{"compound": "O2(ads) → 2 O(ads) on Rh(111) with 4.0 preadsorbed Cl atoms per nm²", "system": "surface cell area 1.01 nm²", "method": "harmonic transition-state theory on optB88-vdW//rev-vdW-DF2", "remark": "the same calculation in rev-vdW-DF2 missed its lab check on clean surfaces' barriers", "log10 k_fwd (s⁻¹) at 200 °C": 11.4, "log10 k_fwd (s⁻¹) at 300 °C": 11.6, "log10 k_fwd (s⁻¹) at 400 °C": 11.8, "log10 kb (s⁻¹ per site, unit coverages) at 300 °C": -7.3}
{"compound": "MoBr2(ads) on Mo3Si(110) with Si termination", "method": "RPBE//rev-vdW-DF2", "remark": "the same calculation in rev-vdW-DF2 missed its lab check", "formation energy referenced to solid Mo and gas-phase HBr and H2 [eV]": -1.66}
{"compound": "hydroxylated monoclinic ZrO2(-111), with 4.5 bridging OH per nm²", "system": "F atom (in C2F3O2; bonded to C, and to Zr of the surface) of reacted CF3COOH (split into C2F3O2 (on Zr) and H (on O)), coverage 0.75 per nm²", "method": "HSE06 ΔSCF on r2SCAN+rVV10 geometries", "remark": "not checked against measurements; other products may be lower", "chemical shift ΔEb of the fluorine 1s binding energy relative to fluorine bonded to carbon in CF3COOH vapour [eV]": -1.44}
{"compound": "amorphous In-Ga-Zn-O (In:Ga:Zn = 2:2:1)", "system": "O atom (of a hydroxyl; neighbours In at 2.15 Å (which has 5 O), In at 2.22 Å (7 O); H at 0.980 Å; 0.98 Å from the defect) at interstitial H (charge -1; as a hydroxyl; nearest metals Zn at 2.4 Å, In at 2.7 Å, In at 2.8 Å, Ga at 2.9 Å and In at 3.1 Å)", "method": "r2SCAN ΔSCF", "remark": "a learned potential made the glass; metals trap two of the electrons, and in HSE06 such forms are almost never as stable as charge +1; without the cell's charged background, about 0.2 eV higher per unit of positive charge", "EB(O 1s) − ⟨EB(O 1s, defect-free film)⟩ [eV]": 0.48}
{"compound": "gas-phase reaction MoCpEt(CO)3 → MoCp(CO)3 + Et", "method": "a collision-limit estimate on PBE0-D3(BJ)", "remark": "not checked against measurements", "upper-bound log10 k(p→∞) at 200 °C, with k in s⁻¹": 2.1, "upper-bound log10 k(p→∞) at 300 °C, with k in s⁻¹": 5.2, "upper-bound log10 k(p→∞) at 400 °C, with k in s⁻¹": 7.5}
{"compound": "the Σ21 (4-21)[11-2] symmetric tilt grain boundary in bcc Nb", "method": "RPBE", "remark": "not checked against measurements", "work of separation (W_sep) [J m-2]": 3.18}
{"compound": "the reaction IrCp(CO)* → Ir(CO)* + (Cp)* on Ir(111)", "method": "rev-vdW-DF2", "remark": "this method missed its lab check", "Ea from the adsorbed reactant [eV]": 0.52}
{"compound": "Ru", "space_group": "Fm-3m", "system": "Zn on Ru's site at the intrinsic stacking fault on (111)", "method": "PBEsol on rescaled r2SCAN geometries (VASP)", "remark": "not checked against measurements; the reference site may not be converged", "E_seg at the site nearest the fault plane, negative for binding [eV]": 0.366, "E_seg at the most stable site near the fault, negative for binding [eV]": -0.084}
{"compound": "amorphous Al2O3 with 7.2 OH per nm²", "system": "full inhibitor layer of benzoic acid (bound by PhCOOH + OH* → C7H5O2* + H2O), 1.11 nm² cell, 4.5 molecules per nm²", "method": "r2SCAN+rVV10", "remark": "one patch of a glass that a learned potential made; the slab has a lower form", "highest occupied level of the slab relative to vacuum [eV]": -4.90, "E_CBM − E_vac of the slab [eV]": -2.25}
{"compound": "gaseous AsMe2Ph", "system": "name: dimethyl(phenyl)arsine", "method": "binary-encounter-Bethe (BEB) theory on Hartree-Fock orbitals with an ωB97M-V threshold", "remark": "not checked against measurements", "peak electron-impact total ionization cross section (TICS) [Å²]": 22.9, "electron energy at the ionization cross section maximum [eV]": 69}
{"compound": "Si-I", "system": "substitutional carbon paired with a hydrogen interstitial (C_Si–H_i), charge 0, C3v symmetry, atom: the defect's H, with 1 C as neighbours", "method": "DFT-r2SCAN", "highest single-atom vibrational wavenumber with all other atoms frozen [cm-1]": 2450, "Einstein wavenumber along the intermediate principal axis (all other atoms fixed) [cm-1]": 912, "lowest principal Einstein frequency of the atom with the rest of the lattice held fixed [cm-1]": 910}
{"compound": "gas-phase reaction HfCp2I2 → HfCp2I + I", "method": "PBE0-D3(BJ)", "remark": "not checked against measurements", "reaction enthalpy for bond cleavage at 298 K [kJ/mol]": 301.2, "entropy of reaction at 298 K and 1 bar [J/(mol K)]": 139}